r²SCAN gives Pb5SnS5Se in P3m1 (remark: doubtful) a hole mass (harmonic mean over directions) of 0.132 m_e.